First-principles data

hydroxylated α-cristobalite SiO₂(101) (single silanols, 4.9 OH/nm²), surface O atom (bonded to H and Si, and to Hf of the adsorbate; level with the adsorbate-free surface's top heavy atom) beside the adsorbed product of the step O-Hf(NEtMe)3* + MeNH2 → O-Hf(NHMe)(NEtMe)2* + HNEtMe (earlier: Hf(NEtMe)4 binds at O-H and loses NEtMe as HNEtMe), adsorbed at a surface density of 0.61 × 10¹⁴ per cm² by r²SCAN on r²SCAN+rVV10 geometries (remark: the product may have lower forms) => ground-state partial charge on O from Bader analysis -1.50 e, final-state partial charge on O from Bader analysis, including the charge of the core hole -0.96 e